Computed values

PBEsol predicts that Si-site Ta at the symmetric tilt grain boundary with (112) boundary plane and [1-10] tilt axis in C11b MoSi2 (one solute atom per 0.82 nm²) (remark: not checked against measurements; the solute relaxes over 1 Å off that site) has an energy of the solute at its most stable segregation site minus that on a substitutional site in bulk MoSi2 of -2.27 eV.
r2SCAN gives Sb substituting for Si at the coincidence interface of tetragonal MoSi2(110) with β-Si3N4(0001) (substituting for Si 1.0 Å from the interface plane, one solute atom per 0.53 nm², matched at 3:1 surface cells, rotated by 29.9°, Si3N4 strained by 3.1% and 2.8%) (remark: not checked against measurements; an idealized interface, with no sites tried inside the Si3N4) a ΔE_seg from a substitutional site in bulk MoSi2 (negative = attractive) of -0.65 eV.
r2SCAN predicts that Mo substituting for Si at the coincidence interface of tetragonal MoSi2(110) with N-terminated WC-type TaN(0001) (substituting on the most open Si site, one antisite atom per 0.71 nm², matched at 4:9 surface cells, rotated by 0.1°, TaN strained by 2.8% and 2.5%) (remark: not checked against measurements; an idealized interface, with no sites tried inside the TaN; the antisite atom relaxes over 1 Å off that site) has a ΔE_seg from a substitutional site in bulk MoSi2 (negative = attractive) of -2.62 eV.
r2SCAN gives Cl substituting for Si at the coincidence interface of tetragonal MoSi2(110) with Si-terminated 3C-SiC(111) (one solute atom per 0.71 nm², matched at 4:9 surface cells, rotated by 0.1°, SiC strained by -2% and -2.3%) (remark: not checked against measurements; an idealized interface, with no sites tried inside the SiC) an energy of the solute at its most stable segregation site minus that on a substitutional site in bulk MoSi2 of -3.24 eV.
r2SCAN predicts that Al substituting for Si at the tetragonal MoSi2(110)/Ti-terminated TiN(111) coincidence interface (substituting on the most compressed Si site, one solute atom per 0.71 nm², matched at 4:9 surface cells, rotated by 0.1°, TiN strained by 0.9% and 0.6%) (remark: not checked against measurements; an idealized interface, with no sites tried inside the TiN) has a ΔE_seg from a substitutional site in bulk MoSi2 (negative = attractive) of 0.32 eV.
PBEsol predicts that S substituting for Mo at the metastable form of the coincidence interface of tetragonal MoSi2(110) with O-terminated α-quartz SiO2(0001) (one solute atom per 1.59 nm², matched at 9:7 surface cells, rotated by 19°, SiO2 strained by 4.4% and 4%) (remark: not checked against measurements; an idealized interface, with no sites tried inside the SiO2; the partner has distorted; the clean interface may be only metastable; the solute relaxes over 1 Å off that site) has an energy of the solute at its most stable segregation site minus that on a substitutional site in bulk MoSi2 of -6.10 eV.